{"formula": "OH-terminated α-cristobalite SiO2(101) bearing 4.9 single Si–OH groups per square nanometer", "case": "C atom (in C11H24N3Zr; bonded to 3 H and N; one of 6 alike) of reacted ZrCp(NMe2)3 (turned into C11H24N3Zr (with H from the slab, on O)), coverage 0.61 per nm²", "xc": "HSE06 ΔSCF on r2SCAN+rVV10 geometries", "remark": "not checked against measurements; other products may be lower", "core-level C 1s binding-energy shift (relative to C bonded to 3 H and N in gaseous ZrCp(NMe2)3) [eV]": 0.47}
{"formula": "Ru(0001) slab with an ordered (2×2) overlayer of O adatoms in threefold hcp positions (¼ monolayer)", "case": "C atom (in C8H10O2Ru; bonded to 3 C and Ru; one of 2 alike) of the adsorbed product of the step Ru(dmbd)(CO)3 → Ru(dmbd)(CO)2* + CO* (dmbd = 2,3-dimethylbutadiene), coverage 0.99 per nm²", "xc": "PBEsol ΔSCF on r2SCAN+rVV10 geometries", "remark": "not checked against measurements; the product may have lower forms", "core-level C 1s binding-energy shift (relative to C bonded to 3 C and Ru in gaseous Ru(dmbd)(CO)3, after adding the adsorbate-free surface's work function) [eV]": -1.24}
{"formula": "amorphous HfO2 surface at a coverage of 6.7 OH per nm²", "case": "C atom (bonded to 2 O and C) of intact adsorbed acetic acid, coverage 0.84 per nm²", "xc": "HSE06 ΔSCF on r2SCAN+rVV10 geometries", "remark": "not checked against measurements; one small patch, and a learned potential made the glass; less sure, as electrons probably drifted into a level that the hole pulls down", "core-level C 1s binding-energy shift (relative to C bonded to 2 O and C in gaseous AcOH) [eV]": -1.15}